Simulation summary

Formula & Symmetry & Case & Theory & Remark & Result \\
\hline
F-transfer step from adsorbed CF3C(O)O to the Ir(111) surface, CF3C(O)O* → CF2C(O)O* + F* & - & - & harmonic transition-state theory on RPBE//rev-vdW-DF2 & the barrier may be too low, as DFT didn't follow the whole path & base-10 logarithm of the forward reaction rate constant in s⁻¹ at 200 °C -5.6; base-10 logarithm of the forward reaction rate constant in s⁻¹ at 300 °C -2.3; base-10 logarithm of the forward reaction rate constant in s⁻¹ at 400 °C 0.0; base-10 logarithm of the per-site reverse rate constant in s⁻¹ at 300 °C and unit coverages 5.4 \\
AlN (wurtzite), Hf content 18.8% of cation sites, compensating cation vacancies 6.25% of cation sites & - & stress-free, one quasi-random Al36Hf9N48 cell & PBEsol & the same calculation in r2SCAN+rVV10 missed its lab check & thickness-mode electromechanical coupling coefficient kt² 22.9 % \\
bare Ru(0001) & - & ordered monolayer of the thiol C4H10S (R-SH → RS* + ½ H2, R = butyl), 3.97 molecules per nm², 1 per cell & BEEF-vdW on rev-vdW-DF2 geometries & not checked against measurements & SAM formation energy per molecule vs the unfunctionalized surface and gas-phase precursor (negative if exothermic) -1.92 eV; bare-substrate work function 5.23 eV \\
low-density a-InGaZnO4 (ρ = 5.24 g/cm³) & - & O atom (bonded to 1 In and 2 Ga; 2.81 Å from the defect) at an O vacancy holding one H (charge -1; as H on metal; the missing O was bonded to 2 Ga and 1 Zn; nearest metals Ga at 1.8 Å, Ga at 1.9 Å, Zn at 2.4 Å, Zn at 3.1 Å and Zn at 3.3 Å) & r²SCAN & such values missed their lab check; a learned potential made the glass; metals trap two of the electrons, and in HSE06 such forms are almost never as stable as charge +1 & ¹⁷O NMR quadrupolar coupling parameter C_Q 6.92 MHz; quadrupolar asymmetry 0.56 \\
m-HfO2 & - & B atom occupying a Hf lattice site, charge +1, spin 1, about C1 symmetry, nucleus: O with 3 Hf at 2.07 to 2.12 Å, 2.85 Å from the atom with the most spin & r²SCAN on HSE06 geometries & a lower, rearranged state exists; in a test radical the isotropic part was over 25% off the all-electron value & isotropic part of the ¹⁷O hyperfine tensor -8.05 MHz; uniaxial hyperfine constant b of the oxygen-17 nucleus (A∥ = a + 2b) -5.51 MHz \\
As in place of one Si atom in the top plane of the Ru/Si-terminated CsCl-type RuSi(110) surface & - & - & BEEF-vdW on rescaled rev-vdW-DF2 geometries & the same calculation in rev-vdW-DF2 missed its lab check on pure metals & E_form(As_Si) with respect to AsH3(g) − 3/2 H2(g) and solid Si -0.61 eV; energy change on moving the impurity to this site from an equivalent site 4.2 Å below the surface -1.36 eV \\
clean CoSi2(111) with the surface stacking sequence Si/Co/Si & - & C atom (in C2H3O; bonded to O and C, and to Co of the surface) of reacted acetic acid (split into C2H3O (on Co and Si) and OH (on Si)), coverage 0.91 per nm² & r²SCAN ΔSCF on r²SCAN+rVV10 geometries & its lab check passed, but had no case like this; other products may be lower & C 1s XPS peak position on a Fermi-referenced binding-energy scale calibrated with one measured line 285.15 eV \\
a-InGaZnO (In:Ga:Zn = 2:1:2) & - & O atom (bonded to 1 In and 3 Zn; 3.04 Å from the defect) at interstitial H (charge -1; as H on metal; nearest metals In at 1.9 Å, In at 2.0 Å, Zn at 3.1 Å, Zn at 3.2 Å and In at 3.3 Å) & LAK on r²SCAN geometries & such values missed their lab check; a learned potential made the glass; the structure isn't a minimum in HSE06; usually not the lowest form at this charge & ¹⁷O NMR quadrupolar coupling parameter C_Q 0.95 MHz \\
the aqueous oxidation of the Ge-Ge bond of Ge(OH)3-GeH3 (a cluster model of germanium) by HO2⁻ & - & 3 further explicit waters, etchant at 1 mol/L, multistep oxidation & LC-ωPBE-D3(BJ)/SMD//B3LYP-D4 & this method missed its lab check; ωB97M-V's barriers for Ge and SiGe are far above those from measured etch rates & effective activation Gibbs energy at 25 °C (maximum rise above the lowest preceding minimum, reactants included) 101.8 kJ mol⁻¹; base-10 logarithm of the per-bond Eyring rate in s⁻¹ at 25 °C and an etchant concentration of 1 mol L⁻¹ -5.0 \\
Al3Sc & Pm-3m & unsupported 1.18-nm-thick nanosheet with (111) faces, made, 5 atomic layers, with 3.5 F atoms/nm² adsorbed in an ordered layer on the top face & r²SCAN & not checked against measurements & E_ads per F atom (vs. ½ F2, negative = exothermic, ZPE excluded) -4.64 eV \\
gas-phase reaction SiCl3(CH2CH2CH3) + Si(CH3)(OSiH3)3 → SiCl2(CH3)(CH2CH2CH3) + SiCl(OSiH3)3 & - & second reactant: a molecular model of a methyl; surface modeled: a low-k organosilicate & transition-state theory with Eckart tunneling on ωB97M-V//ωB97X-D3(BJ) & not checked against measurements & log10 k at 100 °C (high-pressure limit, k in cm³ molecule⁻¹ s⁻¹) -55.2; log10 k at 200 °C (high-pressure limit, k in cm³ molecule⁻¹ s⁻¹) -47.2; log10 k at 300 °C (high-pressure limit, k in cm³ molecule⁻¹ s⁻¹) -41.9; log10 k at 400 °C (high-pressure limit, k in cm³ molecule⁻¹ s⁻¹) -38.2 \\
hydrolysis of the Si–F bond of Si(OH)2F-F in water & - & 3 further explicit waters, in pure water, associative path & ωB97M-V/C-PCM//B3LYP-D4 & this method missed its lab check & free energy of the product complex with respect to the isolated reactants at 25 °C 24.6 kJ mol⁻¹ \\
extra Ba atom in OSG (SiCOH) in which one quarter of the bridges are CH2 & - & charge +1, Fermi level at mid-gap, mean over cells' lowest sites & PBEsol on r²SCAN geometries & not checked against measurements; the glass is a bond-switching model & solution energy relative to bulk Ba -0.26 eV; incorporation energy relative to an isolated Ba atom -2.38 eV \\
monoclinic ZrO2 & P21/c & C on O's site next to Si on Zr's site, charge +4, at a 3-fold site of O, C1 symmetry, local vibrational mode: the 2nd highest of 3, mainly a stretch of O-C & r²SCAN & its lab check passed, but had no case like this & harmonic vibrational frequency 1360 cm^-1; harmonic vibrational wavenumber after ¹²C → ¹³C isotopic substitution of the defect's C 1325 cm^-1; harmonic frequency ω with an O atom 1.30 Å away from the defect's C labeled as ¹⁸O instead of ¹⁶O 1338 cm^-1 \\
gaseous HfBr4⁺ & - & doublet, cation of: hafnium tetrabromide & ωB97X-D3(BJ) & - & zero-point energy 0.087 eV; lowest harmonic vibrational frequency 40 cm^-1; largest harmonic wavenumber 321 cm^-1 \\
surface reaction HCOOH(ads) + Cl(ads) → HCOO(ads) + HCl(ads) on Cu(111) & - & - & optB88-vdW//rev-vdW-DF2 & not checked against measurements & reaction energy at infinite separation of the adsorbed species 0.70 eV \\
two-atom system of uncharged Si and Ni in free space & - & lowest electronic state found & scalar-relativistic r²SCAN & - & energy of the next electron configuration found above the lowest at 0.45 Å separation 0.44 eV; energy of the next electron configuration found above the lowest at 0.5 Å separation 0.44 eV; energy of the next electron configuration found above the lowest at 0.6 Å separation 0.19 eV; energy of the next electron configuration found above the lowest at 0.7 Å separation 0.37 eV; energy of the next electron configuration found above the lowest at 0.8 Å separation 0.68 eV; energy of the next electron configuration found above the lowest at 0.9 Å separation 0.70 eV \\
La2Te5 & Cmcm & r2SCAN structure, axes a < c < b & PBEsol + Boltzmann transport with a constant mean free path & the same calculation in r2SCAN missed its lab check; without dispersion, so weakly bound layers or chains may lie too far apart; the mean Hall coefficient's sign depends on the scattering that is assumed; may not be converged; so anisotropic that a polycrystal's value can lie far from the mean; numerically unsure, as it hardly conducts in one direction & ordinary low-field Hall coefficient R_H for B ∥ a at 295 K (negative for electrons) 11.2 ×10⁻¹⁰ m³/C; weak-field ordinary Hall coefficient at 295 K with the magnetic field along the b axis -0.191 ×10⁻¹⁰ m³/C; normal Hall coefficient at 295 K in a weak magnetic field parallel to c (negative for n-type conduction) 2.92 ×10⁻¹⁰ m³/C; direction-averaged initial slope dρ_H/dB of the ordinary Hall resistivity at 295 K (negative if electron-like) 4.63 ×10⁻¹⁰ m³/C \\
interstitial H in amorphous In-Ga-Zn oxide (In:Ga:Zn = 2:1:3) & - & - & HISS & a learned potential made the glass; not checked against measurements; some of its traps are shallow in r2SCAN, and may ionise in a larger cell & standard deviation among sites of the energy of the hydroxyl form with two neighbouring trapped electrons minus that of the hydride form in the -1 charge state 0.50 eV \\
hydrogenated amorphous silicon, with 10% H (modelled as H12Si108) & - & one CH4 molecule & r²SCAN+rVV10 & not checked against measurements; a learned potential made the glass; in some cells a lower path may be missing, or what the saddle joins is unconfirmed, or the barrier is only a lower bound for its path, or one of the path's saddles is unconfirmed, so the barrier may be too low & median E_a for permeation (highest transition state on the easiest route through the glass vs. the free gas, n = 5 cells) 4.84 eV; activation energy for permeation with ZPE correction (peak of the most favourable route through the glass, measured from the free gas, median across 5 cells) 4.81 eV; energy barrier for diffusion along the easiest path through the glass (highest point minus lowest-energy site, median of 5 supercells) 5.16 eV; activation energy for diffusion with ZPE correction (peak of the most favourable route through the glass, measured from the lowest-energy site, median across 5 cells) 5.08 eV \\
amorphous SiO2 with 4.1 OH/nm² & - & band of the O-H stretch of hydrogen-bonded OH bonded to Si (the lower in wavenumber of 2 such; one mode per cell) at the reacting site after the step O-H* + SiMe3Cl → O-SiMe3* + HCl, 1.5 nm² cell & r²SCAN+rVV10 & such values missed their lab check in r2SCAN+rVV10; one small patch, and a learned potential made the glass; the product may have lower forms; rough for a hydrogen-bonded group & 0→1 transition wavenumber (Morse oscillator estimate) 3176 cm^-1 \\
an isolated pair of neutral Mn and Tl atoms & - & lowest electronic state found, classical scattering by the repulsive part of the potential, Tl striking Mn at rest, by laboratory energy & scalar-relativistic r²SCAN & not checked against measurements & nuclear stopping cross-section S_n(E) at E = 472 eV 757 eV Å²; nuclear stopping cross-section S_n(E) at E = 1416 eV 1400 eV Å²; nuclear stopping cross-section S_n(E) at E = 4720 eV 2570 eV Å²; nuclear stopping cross-section S_n(E) at E = 14161 eV 4250 eV Å² \\
surface-hydroxylated anatase TiO2(001) (4.7 OH_t/nm²) & - & surface O atom (bonded to H and Ti, and to Ti of the adsorbate; donating an H bond to O; 0.2 Å below the adsorbate-free surface's top heavy atom) beside the adsorbed product of the step O-Ti(NMe2)3* + H2O → O-Ti(NMe2)2(OH)* + HNMe2 (earlier: Ti(NMe2)4 binds at O-H and loses NMe2 as HNMe2), coverage 0.78 per nm² & r²SCAN ΔSCF on r²SCAN+rVV10 geometries & its lab check passed, but had no case like this; the real surface's full reconstruction is left out; the product may have lower forms & E_B(O 1s) (adsorbate-free surface E_vac = 0, calibrated to one experimental line) 536.84 eV; oxygen 1s core-electron binding energy shift (ΔCEBE) from the same level in the substrate 1.18 eV; initial-state contribution to the O 1s core-level shift relative to the substrate peak 0.10 eV; O 1s core-level shift from the substrate line (final-state part only) 1.08 eV \\
amorphous In-Ga mixed oxide with a molar In-to-Ga ratio of 2:1 & - & In atom (bonded to 6 O; 2.38 Å from the defect) at interstitial H (charge -1; as a hydroxyl; nearest metals In at 2.4 Å, In at 2.6 Å, In at 2.7 Å, In at 2.8 Å and Ga at 3.1 Å) & LAK on r²SCAN geometries & such values missed their lab check, which had only other elements; a learned potential made the glass; metals trap two of the electrons, and in HSE06 such forms are almost never as stable as charge +1 & ¹¹⁵In C_Q 91 MHz \\
hydrogenated amorphous silicon nitride (SiN:H) with 20% H (modelled as Si44N62H26) & - & reaction Si-H + HBr → Si-Br + H2 of one molecule with one Si-H bond, at one 1.48 Å bond picked for a low transition state, with the attacked Si bonded to H at 1.48, N at 1.74, N at 1.75 and N at 1.78 Å, and the leaving H to 1 Si & transition-state theory on r²SCAN+rVV10 & not checked against measurements; the glass is a bond-switching model; may be several orders of magnitude too high; no tunnelling or back reaction & log₁₀ k (k in s⁻¹, from the reactant complex, 25 °C) -12.6; base-10 logarithm of the per-bond reaction rate in s⁻¹ under equilibrium with the gas phase (p = 1 bar, T = 25 °C) -12.6 \\
bare Mo(110) & - & C atom (in C12H11Mo; bonded to 2 C and Mo, and to 2 Mo of the surface) of reacted Mo(C6H6)2 (split into C12H11Mo (on Mo) and H (on Mo)), coverage 0.89 per nm² & r²SCAN on r²SCAN+rVV10 geometries & other products may be lower & Bader effective charge of carbon in the ground state -0.36 e; Bader charge of C with the core hole (hole charge included) -1.23 e; adsorbate's uptake of Bader electrons in response to core ionisation (overstates the charge transfer) 0.92 \\
gas-phase dissociative ionization e⁻ + PH2(NEt2) → PH2 + NEt2⁺ (rearranged) + 2 e⁻ & - & - & r²SCAN-D4//ωB97X-D3(BJ) & not checked against measurements & thermodynamic threshold (T = 0 K) 7.67 eV \\
proton bound to O at the 180° domain wall on (11-20) in R3c LiNbO3 & - & the Y wall, charge +1, defect at (0.875, 0.25, 0.625) of the non-polar parent's rhombohedral cell, one defect per 82 Å² of wall & HSE06 on r²SCAN+rVV10 geometries & not checked against measurements; uncorrected for its images' field, which can attract the wall & barrier to the wall stepping through the defect in the more favourable direction 0.020 eV; barrier to the wall stepping through the defect in the less favourable direction 0.097 eV; overall energy barrier for the domain wall to pass the defect, easier direction 0.554 eV; highest overall energy barrier for domain-wall motion past the defect in the harder direction 0.576 eV \\
(OH + H)/Si(100)-(2×1) with one pair on every dimer and all pairs oriented alike along the row & - & band of the O-H stretch of OH bonded to Si (one mode per cell) at the reacting site after the step O-H* + MoO2Cl2 → O-MoO2Cl* + HCl, 1.2 nm² cell & PBEsol & the product may have lower forms & average length of the stretching bonds 0.974 angstrom \\
the reaction SiBr3N(CH3)2* → SiBr2N(CH3)2* + Br* on Si-terminated TaSi2(10-12) & - & - & r²SCAN+rVV10//rev-vdW-DF2 & not checked against measurements & reaction energy at infinite separation of the adsorbed species -1.73 eV \\
gas-phase dissociation Nb(OEt)5⁻ → Nb(OEt)4 + OEt⁻ & - & - & ωB97M-V//ωB97X-D3(BJ) & not checked against measurements & reaction energy for dissociation at 0 K 2.95 eV \\
isolated Pt atom on substrate-free single-layer h-BN with a 21.8° misorientation tilt boundary of pentagons and heptagons having homonuclear N-N bonds & - & where it lands from below & r²SCAN+rVV10 & - & Bader charge of Pt 0.48 e; Hirshfeld atomic spin moment, Pt 0.00 μB; total magnetization 0 μB; nearest-neighbor Pt–N distance 1.90 angstrom \\